surface reaction Al(CH3)2(ads) + RhCl(CO)2(ads) → Al(CH3)2Cl(ads) + Rh(CO)2(ads) on Rh(100) / rev-vdW-DF2 (remark: this method missed its lab check) / activation energy relative to the separately adsorbed reactants: 0.34 eV
the reaction cyclo[CCH2CH2CCHCH2CHCH]* + O* → cyclo[CCCH2CH2CCHCH2CH]* + OH* on Ir(100) / optB88-vdW//rev-vdW-DF2 (remark: the same calculation in rev-vdW-DF2 missed its lab check) / activation energy relative to the separately adsorbed reactants: 0.80 eV
the reaction Ru(Me-amd)2(CO)2* + O* → Ru(Me-amd)2(CO)* + CO2* on Ru(0001) precovered with 7.5 O per nm², 1.59 nm² cell, Me-amd: N,N'-dimethylacetamidinate / optB88-vdW//rev-vdW-DF2 (remark: the same calculation in rev-vdW-DF2 missed its lab check on clean surfaces' barriers; the barrier may be far too high, as the path may not begin at the reactant's lowest pose; the barrier may be too low, as DFT didn't follow the whole path; DFT didn't follow the whole path) / activation energy relative to the separately adsorbed reactants: 1.81 eV
the reaction Mo(C6H6)(CO)3* + O* → Mo(C6H6)(CO)2* + CO2* on Mo(110) precovered with 9.1 O per nm², 1.75 nm² cell / r2SCAN+rVV10//rev-vdW-DF2 (remark: the same calculation in rev-vdW-DF2 missed its lab check on clean surfaces' barriers; the barrier may be far too high, as the path may not begin at the reactant's lowest pose) / activation energy relative to the separately adsorbed reactants: 4.78 eV